DFT results

compound	space group	case	functional	remark	surface energy σ [J/m^2]
tetragonal CaRhIrSn2	P4/nmm	(100)-oriented surface, 6.6-Å-thick slab	DFT-LDA	doubtful: it includes the strain energy of another functional's geometry	1.3